Compound & Symmetry & Case & Method & Remark & log10 of the equilibrium concentration of dissolved I in atoms per host atom at 100 °C & log10 of the equilibrium concentration of dissolved I in atoms per host atom at 400 °C & log10 of the equilibrium concentration of dissolved I in atoms per host atom at 800 °C \\
\hline
cubic Pd & No. 225 & I_i, p(HI) = p(H2) = 1 bar, assuming no compound formation & PBEsol on rescaled r²SCAN geometries & not checked against measurements; run without spin, though r2SCAN would give the crystal moments; the small cell strains the interstitial, raising its energy & -67.0 & -39.2 & -26.2 \\